Calculated properties

| Crystal | Space group | Theory | Remark | Formation enthalpy [eV per atom] | observed |
|---|---|---|---|---|---|
| cubic lead hafnate | - | LAK | doubtful: it includes the strain energy of another functional's geometry | -2.92 | - |
| HfW2MoN4 | P3m1 | PET-MAD-S 1.6 (machine-learned potential) | - | -0.62 | - |
| Zn5S4Se | R3m | PBEsol | - | -0.78 | - |
| NbSSe | P3m1 | r²SCAN+rVV10 | - | -1.13 | - |
| WSnTe4 | P3m1, No. 156 | LAK | doubtful: it includes the strain energy of another functional's geometry | 0.28 | - |
| SrFeNO2 | P4/mmm, No. 123 | PBE | - | -1.15 | - |
| ZrMnC | I-4m2, No. 119 | PET-OMat-S (machine-learned potential) | - | -0.15 | - |
| PdZrP2 | P4/nmm | PBEsol | - | -0.93 | - |
| Ag2NiSn | Pm | r2SCAN | doubtful: it includes the strain energy of another functional's geometry | 0.09 | - |
| VWCO | R3m, No. 160 | PW91 | doubtful: it includes the strain energy of another functional's geometry | -0.75 | - |
| Mg3Mn20B6 | Fm-3m, No. 225 | PBE | - | -0.12 | - |
| ordered YIn0.5Ga0.5O3 | P-6m2, No. 187 | PBEsol | - | -2.74 | - |
| CaZn2O3 | C2, No. 5 | SevenNet-l3i5 (machine-learned potential) | - | -1.87 | - |
| ZrSi2Ge3 | P3m1, No. 156 | PET-OMat-S (machine-learned potential) | - | 0.18 | - |
| Pr3Mn4PbO12 | Pm, No. 6 | PBE+U | - | -2.64 | - |
| nickel chloride | P-3m1, No. 164 | vdW-DF-cx | - | -0.85 | NiCl2 (R-3m): formation enthalpy -73 kcal/mol, or -1.06 eV/atom (298 K) |